m-HfO$_{2}$, molybdenum in an interstitial position, charge +2, spin 1, about Ci symmetry, nucleus: Hf with 7 O at 2.03 to 2.25 Å, 3.3 Å from the atom with the most spin, mean of 2 alike
functional: DD-PBE0 on HSE06 geometries
remark: hardly checked against measurements for such a metal; the ground state is unsure; the isotropic part lacks core polarization
Hf-177 isotropic HFCC: 2.19 MHz
dipolar ¹⁷⁷Hf hyperfine coupling constant T (A∥ = a$_{iso}$ + 2T): 0.12 MHz

HfZrO4 in Pc, Cu on Hf's site, polar orthorhombic phase, Hf and Zr in alternate (001) planes, charge +2, spin 3/2, about C1 symmetry, nucleus: Hf with 7 O at 2.04 to 2.21 Å, 3.64 Å from the atom with the most spin
functional: DD-PBE0 on HSE06 geometries
remark: hardly checked against measurements for such a metal; a lower, rearranged state exists; the isotropic part lacks core polarization
Hf-177 isotropic HFCC: -8.75 MHz
dipolar ¹⁷⁷Hf hyperfine coupling constant T (A∥ = a$_{iso}$ + 2T): 0.18 MHz